{"compound": "Co₃Sr₄IO₁₂", "space_group": "No. 148", "method": "r²SCAN+U", "density [g/cm³]": 5.70, "energy above competing phases [meV/atom]": 64}
{"compound": "Rb₂KMg₂F₇ (rubidium potassium magnesium fluoride)", "space_group": "No. 139", "method": "r²SCAN+rVV10", "shear modulus [GPa]": 29, "Young's modulus [GPa]": 75}